Computed values

Formula & Space group & Functional & Remark & Energy of formation [eV/atom] \\
\hline
Mo3Cr3Pb2 intermetallic & R32, rhombohedral & r2SCAN & doubtful & 0.51 \\
ordered Cd0.5Zn0.5SnSb2 & Ama2, orthorhombic & MACE-MPA-0 (machine-learned potential) & - & -0.02 \\
TaSbO5 & Cmcm, orthorhombic & PBEsol & - & -1.89 \\
Ge2SbGaSe5 & P3m1, trigonal & PBEsol & doubtful: it includes the strain energy of another functional's geometry & -0.34 \\